Computed values

Crystal, Symmetry, System, Functional, Result
B2Ga2Al3P7, R3m, on the lattice of B2Ga2Al3As7, PBEsol0, computed smallest direct gap 2.196 eV
Hf6NiPt intermetallic, Pm-3, -, HSE, formation energy -0.23 eV/atom